First-principles data

aqueous equilibrium [Zn(SO4)(H2O)5] + SO4²⁻ ⇌ [Zn(SO4)2(H2O)4]²⁻ + H2O, ligand, in any protonation state: sulfate by LC-ωPBE-D3(BJ)/SMD//B3LYP-D4 with no outer waters (remark: the same calculation in ωB97M-V/SMD missed its lab check; the method's mean absolute error on like measurements is 8.8 log units) => log10 of the binding constant at 25 °C 7.1